Simulation summary

The reaction O-Ga(NMe2)2* + H2O → O-Ga(NMe2)(OH)* + HNMe2 (co-reactant's ligand exchange; following O-H* + Ga(NMe2)3 → O-Ga(NMe2)2* + HNMe2; the grafted Ga is bonded to one O and one OH of the surface) on (101)-oriented alpha-cristobalite SiO2 with a silanol number of 4.9 OH/nm2 (all single silanols) (calculated in a cell of 1.63 square nanometers) was studied in r2SCAN+rVV10, where its highest occupied level of the slab (before the step, relative to vacuum) equals -5.57 eV, its lowest unoccupied level of the slab (before the step, relative to vacuum) equals -1.13 eV and its change in the cell's outward dipole (at the transition state, from the surface before the step) equals 0.21 e Å.
The reaction O-H* + P(NMe2)3 → O-P(NMe2)2* + HNMe2 (first ligand exchange) on hydroxylated α-Al2O3(0001), with 15.3 bridging OH per nm² (calculated in a cell of 1.37 square nanometers) was studied in r2SCAN+rVV10, where its highest occupied level of the slab (before the step, relative to vacuum) equals -5.57 eV, its lowest unoccupied level of the slab (before the step, relative to vacuum) equals -0.60 eV, its change in the cell's outward dipole (at the transition state, from the surface before the step) equals 0.28 e Å and its Hirshfeld charge of the reacting O atom (at the transition state) equals -0.30 e.
Within r2SCAN+rVV10, the etch step *Al + *NH2 + HBr(g) → *Al-Br + NH3(g) (HBr turning NH2 into NH3; once the site has reacted with 1 HBr) on AlN(10-10), with one OH on each top Al and one H on each top N (0.93 nm² cell) (remark: the surface is metastable, as it has a lower form) is found to have a highest occupied level of the slab (before the step, relative to vacuum) of -6.90 eV, a lowest unoccupied level of the slab (before the step, relative to vacuum) of -2.33 eV, a highest occupied level of the slab (after the step, with any gaseous product gone, relative to vacuum) of -6.68 eV and a lowest unoccupied level of the slab (after the step, with any gaseous product gone, relative to vacuum) of -2.29 eV.
Within r2SCAN+rVV10, the etch step (*N)Si(OH)3 + H2O(g) → *NH + Si(OH)4(g) (H2O breaking the last Si-N back bond, with a neighbouring group of the surface as the proton's relay; once the site has reacted with 2 H2O; the site also has a dative bond to *NH2) on β-Si3N4(10-10) with 4.5 NH2 and 4.5 NH per nm² (1.32 nm² cell) (remark: other bonds change too) is found to have a highest occupied level of the slab (after the step, with any gaseous product gone, relative to vacuum) of -4.77 eV, a lowest unoccupied level of the slab (after the step, with any gaseous product gone, relative to vacuum) of -0.77 eV and a change in the cell's outward dipole (after the step, with any gaseous product gone, from the surface before the step) of 0.19 e Å.